Calculated properties

PbHg2S3 (space group Cc) (on the lattice of CdHg2S3) was studied in r²SCAN (remark: doubtful: a control may not isolate what it is meant to, or may not be quite as described), where its Pb-site bond length averaged over the 4 nearest neighbours equals 2.851 Å. PbGe2S6 (space group Fdd2) was studied in PBEsol (remark: doubtful), where its Pb-site bond length averaged over the 4 nearest neighbours equals 2.645 Å. Within r²SCAN, PbSiGe2 (space group C2/m) is found to have a Pb-site bond length averaged over the 4 nearest neighbours of 2.705 Å. PbZn3TeSe3 (space group Pm) was studied in HSE06, where its Pb-site bond length averaged over the 4 nearest neighbours equals 2.949 Å. Cu2CdPbSTe3 (space group Cm) was studied in r²SCAN, where its Pb-site bond length averaged over the 4 nearest neighbours equals 2.850 Å. CuAgPb2N2O2 (space group Pm) was studied in r²SCAN, where its Pb-site bond length averaged over the 4 nearest neighbours equals 2.156 Å. Zn2PbSiN4 (space group Pm) was studied in r²SCAN, where its Pb-site bond length averaged over the 4 nearest neighbours equals 2.177 Å. MgCd2PbSSe3 (space group Pm) was studied in HSE06, where its Pb-site bond length averaged over the 4 nearest neighbours equals 2.856 Å. Sr2PbS4 (space group P2_1/m) was studied in r²SCAN, where its Pb-site bond length averaged over the 4 nearest neighbours equals 2.473 Å. Within PBEsol, Pb2SiGe2 (space group Cm) is found to have a Pb-site bond length averaged over the 4 nearest neighbours of 2.829 Å. Within r²SCAN, CdPbAsSb (space group Cc) is found to have a Pb-site bond length averaged over the 4 nearest neighbours of 2.827 Å. PbZn3Se2STe (space group Cm) was studied in HSE06, where its Pb-site bond length averaged over the 4 nearest neighbours equals 2.898 Å. CuPb2As3 (space group Cc) was studied in r²SCAN, where its Pb-site bond length averaged over the 4 nearest neighbours equals 2.758 Å. Within PBEsol, Pb3ZnSeTe3 (space group Cm) is found to have a Pb-site bond length averaged over the 4 nearest neighbours of 3.103 Å. PbSi7 (space group Cm) was studied in r²SCAN, where its Pb-site bond length averaged over the 4 nearest neighbours equals 2.598 Å. Within r²SCAN, Pb3ZnS3Te (space group Pm) is found to have a Pb-site bond length averaged over the 4 nearest neighbours of 2.935 Å. BeZnPbTe3 (space group Cc) was studied in HSE06, where its Pb-site bond length averaged over the 4 nearest neighbours equals 3.132 Å.